Computed values

Q: What does GAM give for the (001) surface of PtBiSb [#198] (film thickness 9.9 Å)?
A: The work function is 4.21 eV.

Q: What does r2SCAN+D3(BJ)-ATM give for O-site S (S<sub>O</sub>) (1-fold site) in BaTiV<sub>2</sub>O<sub>8</sub> [#164] (sublattice concentration 1/24)?
A: The substitution energy is 2.04 eV.

Task: estimate the r2SCAN+SOC result for the (10-10) surface of Hf<sub>3</sub>C<sub>2</sub>N [#164] (film thickness 11.2 Å).
Answer: density of states within about 0.2 eV of the Fermi level 0.302 states/eV per atom

Task: estimate the MEAM (force field) result for Ti6Ni7 [R-3m].
Answer: bulk modulus 144 GPa

Task: estimate the r2SCAN result for a (100) film of SrMg2PtGa (about 9 Å thick, with In for the outermost Ga).
Answer: density of states within about 0.2 eV of the Fermi level 0.548 states/eV per atom

Task: estimate the PBEsol result for Ag2CdO4 [I41/a] (remark: doubtful).
Answer: hole mass (harmonic mean over directions) 1.862 m_e

Q: What does HSE06 give for the (110) surface of CuSn<sub>2</sub> [#225] (film thickness 11.3 Å) (remark: doubtful: it includes the strain energy of another functional's geometry)?
A: The surface energy is 0.53 J/m2.

Task: estimate the r2SCAN result for the (001) surface of Ca<sub>2</sub>NH [#227] (film thickness 12.5 Å).
Answer: surface energy 0.67 J/m2

Q: What does HSE06 give for DyCd<sub>2</sub> [#191]?
A: The net magnetic moment is 1.51 μB/atom.

Q: What does r2SCAN+SOC give for the (110) surface of Sc2Au3Ag [P4mm] (9.9 Å film)?
A: The work function is 4.18 eV.

Task: estimate the PET-OMat-S (machine-learned potential) result for Ta7Mo [R-3m].
Answer: shear modulus (Hill average) 37.41 GPa, Young's modulus (Hill average) 105.4 GPa, elastic constant C11 237.9 GPa, elastic constant C12 170.9 GPa, elastic constant C13 164.7 GPa and elastic constant C33 246.1 GPa

Q: What does GAM give for K substituting for Li (site 2 of 2) in hexagonal LiO [P63/mmc] (1 in 16)?
A: The substitution energy is 3.47 eV.

Q: What does PBEsol give for Sr-site Ta (Ta<sub>Sr</sub>) in Sr<sub>2</sub>SnO<sub>4</sub> [#64] (sublattice concentration 1/8)?
A: The mean distance from the doped site to its 8 nearest neighbours is 2.325 Å and the change in volume per atom is 6.212 %.

Task: estimate the HSE06 result for N-site C (C<sub>N</sub>) in Sc<sub>3</sub>GeN<sub>2</sub> [#194] (sublattice concentration 1/12).
Answer: density of states within about 0.4 eV of the Fermi level 0.179 states/eV per atom

Task: estimate the LDA result for the (11-20) surface of RbMoTeO<sub>6</sub> [#149] (film thickness 8.0 Å).
Answer: work function 7.55 eV

Q: What does HSE06 give for the (110) surface of WFePt2 [P4/mmm] (7.7 Å film)?
A: The work function is 4.77 eV.

Q: What does r2SCAN give for a neutral La vacancy (V<sub>La</sub>) in LaAl<sub>2</sub>C<sub>2</sub> [#164] (simulation box of 30 atoms)?
A: The mean outward shift of the defect site's first shell of neighbours is -0.023 Å and the largest shift of a host atom is 0.095 Å.

Q: What does GAM give for a film with its surfaces parallel to the (100) planes of WRh<sub>2</sub>Co (thickness ≈ 8 Å, indexed as {0001} in the underlying hexagonal cell) (remark: doubtful)?
A: The work function is 4.95 eV.

Q: What does PBEsol give for the (110) surface of In<sub>2</sub>Te [#12] (film thickness 12.4 Å)?
A: The density of states within about 0.2 eV of the Fermi level is 0.361 states/eV per atom.

Q: What does r2SCAN+SOC give for the (010) surface of Y5S6 [C2/m] (17.3 Å film)?
A: The density of states within about 0.2 eV of the Fermi level is 0.388 states/eV per atom.

Q: What does optB88-vdW give for Sn-site Pt (Pt<sub>Sn</sub>) in CoSn<sub>2</sub> [#140] (sublattice concentration 1/16)?
A: The density of states within about 0.4 eV of the Fermi level is 0.703 states/eV per atom.

Q: What does HSEsol give for Sb-site Sn (Sn<sub>Sb</sub>) (next to 3 K and 8 Rb) in Rb<sub>4</sub>KNaSb<sub>2</sub> [#187] (sublattice concentration 1/8)?
A: The net spin moment of the cell is 1 μB and the largest spin moment on one atom is 0.539 μB.

Q: What does r2SCAN give for neutral antisite Sr on the Ba sublattice (Sr<sub>Ba</sub>) in Ba<sub>2</sub>SrV<sub>2</sub>O<sub>8</sub> [#166] (simulation box of 26 atoms)?
A: The mean outward shift of the defect site's first shell of neighbours is -0.034 Å and the largest shift of a host atom is 0.085 Å.

Task: estimate the PBEsol result for Li<sub>2</sub>SnS<sub>2</sub>O [#1].
Answer: mean distance from S to its 4 nearest neighbours 2.439 Å